Simulation summary

Co₃Nb₂O₈ in P1̄
functional: DFT-PBEsol
formation energy from the elements: -1.77 eV/atom

ordered GaTe₀.₅Se₀.₅ in R3̄m
functional: optB86b-vdW
remark: doubtful: it includes the strain energy of another functional's geometry
formation energy from the elements: -0.29 eV/atom

palladium monogermanide (PdGe) in P2₁3
functional: DFT-PBEsol
formation energy from the elements: -0.40 eV/atom

TaRuCu in I4mm
functional: DFT-PBEsol
formation energy from the elements: -0.15 eV/atom

Hf₂ZrAlC₄ in Pmmm
functional: vdW-DF2
formation energy from the elements: -0.56 eV/atom

CaAuHg₃ in I4mm
functional: DFT (LDA)
remark: doubtful: it includes the strain energy of another functional's geometry
formation energy from the elements: -0.38 eV/atom

selenium dioxide (SeO₂) in P4₁2₁2
functional: DFT-r2SCAN
formation energy from the elements: -0.65 eV/atom
observed: SeO2 (P42/mbc): formation enthalpy = -230 kJ/mol (298 K)

NaLiCa2AsP in Pm
functional: DFT-HSE06
formation energy from the elements: -0.99 eV/atom